Simulation summary

Formula & System & Theory & Remark & ΔE vs. polar Pca21 film [meV per formula unit] \\
\hline
Hf0.5Zr0.5O2 + 6.25 at.% Sn (cation basis), orthorhombic Pbca, antipolar & in-plane lattice fixed to the polar phase's (111) plane at -2% biaxial strain, most stable orientation of this phase, one Hf15Zr15Sn2O64 special quasirandom structure & HSE06 on r²SCAN+rVV10 geometries & not checked against measurements & -19.1 \\
tetragonal (P42/nmc) ZrO2 with Ce on 12.5% of the cation sites & clamped to the polar phase's (001) plane at -2% biaxial strain, in its own lowest orientation, one quasi-random Zr28Ce4O64 cell & LDA & the same calculation in r2SCAN+rVV10 missed its lab check & -34.0 \\
antipolar orthorhombic HfO2 (Pbca) with 3.12% N substitution on the anion sublattice and 1.56% compensating vacancies on the O sublattice & Hf32O61N2 supercell in its lowest-energy orientation, clamped to the 0% biaxially strained (001) plane of the polar phase & r2SCAN & not checked against measurements & -11.7 \\
polar orthorhombic ZrO2 (Pca2₁) with N on 3.12% of anion sites, charge-compensated by vacancies on 1.56% of O sites & Zr32O61N2 supercell in its lowest-energy orientation, clamped to the 0% biaxially strained (001) plane of the polar phase & HSE06 on r²SCAN+rVV10 geometries & not checked against measurements & 0.0 \\
tetragonal (P42/nmc) HfO2 with Ca on 6.25% of the cation sites and compensating vacancies on 3.12% of the O sites & clamped to the polar phase's (111) plane at 0% biaxial strain, in its own lowest orientation, one quasi-random Hf30Ca2O62 cell & r2SCAN & the same calculation in r2SCAN+rVV10 missed its lab check; the tetragonal cell is distorted, and is tetragonal only on average & -8.7 \\
polar orthorhombic (Pca21) ZrO2 with Er on 6.25% of the cation sites and compensating vacancies on 1.56% of the O sites & clamped to the polar phase's (001) plane at +2% biaxial strain, in its own lowest orientation, one quasi-random Zr30Er2O63 cell & r²SCAN+rVV10 & not checked against measurements & -13.9 \\
antipolar orthorhombic (Pbca) HfO2 with Ti on 12.5% of the cation sites & clamped to the polar phase's (001) plane at 0% biaxial strain, in its own lowest orientation, one quasi-random Hf28Ti4O64 cell & LDA & not checked against measurements & -14.0 \\
barium-doped HfO2, antipolar orthorhombic phase (Pbca), 6.25% of cation sites doped, 3.12% of oxygen sites vacant as compensation & in-plane lattice fixed to the polar phase's (111) plane at -2% biaxial strain, most stable orientation of this phase, one Hf30Ba2O62 special quasirandom structure & r²SCAN+rVV10 & not checked against measurements & -40.2 \\
Sc-substituted polar orthorhombic HfO2 with Sc on 6.25% of cation sites and 1.56% of the O sites vacant to compensate it & in-plane lattice fixed to the polar phase's (111) plane at +2% biaxial strain, most stable orientation of this phase, one Hf30Sc2O63 special quasirandom structure & r²SCAN+rVV10 & not checked against measurements & 0.0 \\
polar orthorhombic (Pca21) Hf0.5Zr0.5O2 with Zn on 3.12% of the cation sites and compensating vacancies on 1.56% of the O sites & clamped to the polar phase's (111) plane at 0% biaxial strain, in its own lowest orientation, one quasi-random Zr16Hf15ZnO63 cell & r²SCAN+rVV10 & not checked against measurements & 0.0 \\
non-polar orthorhombic HfO2 (space group Pbcn) co-doped with 6.25 cat.% La and 6.25 cat.% Nb & in-plane lattice fixed to the polar phase's (001) plane at -2% biaxial strain, most stable orientation of this phase, one Hf28La2Nb2O64 special quasirandom structure & r2SCAN & not checked against measurements & -24.4 \\
O-deficient, La-doped monoclinic ZrO2 (P21/c), 6.25% of cation sites holding La and 1.56% of O sites empty for charge neutrality & in-plane lattice fixed to the polar phase's (001) plane at -3% biaxial strain, most stable orientation of this phase, one Zr30La2O63 special quasirandom structure & r²SCAN+rVV10 & not checked against measurements & -0.2 \\
tetragonal (P42/nmc) HfO2 with Gd on 12.5% of the cation sites and compensating vacancies on 3.12% of the O sites & clamped to the polar phase's (111) plane at +2% biaxial strain, in its own lowest orientation, one quasi-random Hf28Gd4O62 cell & r2SCAN & the same calculation in r2SCAN+rVV10 missed its lab check; the tetragonal cell is distorted, and is tetragonal only on average & -13.3 \\
barium-doped Hf0.5Zr0.5O2, antipolar orthorhombic phase (Pbca), 3.12% of cation sites doped, 1.56% of oxygen sites vacant as compensation & in-plane lattice fixed to the polar phase's (111) plane at +3% biaxial strain, most stable orientation of this phase, one Zr16Hf15BaO63 special quasirandom structure & HSE06 on r²SCAN+rVV10 geometries & not checked against measurements & 5.8 \\
Hf0.5Zr0.5O2 in the tetragonal P42/nmc structure with La replacing 12.5% of the cations, charge-balanced by vacancies on 3.12% of the O sites & in-plane lattice fixed to the polar phase's (001) plane at 0% biaxial strain, most stable orientation of this phase, one Hf14Zr14La4O62 special quasirandom structure & r2SCAN & the same calculation in r2SCAN+rVV10 missed its lab check; the tetragonal cell is distorted, and is tetragonal only on average & -10.6 \\
monoclinic (P21/c) Hf0.5Zr0.5O2 with Ce on 6.25% of the cation sites & clamped to the polar phase's (001) plane at +3% biaxial strain, in its own lowest orientation, one quasi-random Hf15Zr15Ce2O64 cell & LDA & not checked against measurements & -97.2 \\
HfO2 in the tetragonal P42/nmc structure with Y replacing 6.25% of the cations, charge-balanced by vacancies on 1.56% of the O sites & in-plane lattice fixed to the polar phase's (001) plane at -2% biaxial strain, most stable orientation of this phase, one Hf30Y2O63 special quasirandom structure & r²SCAN+rVV10 & this method missed its lab check & 33.8 \\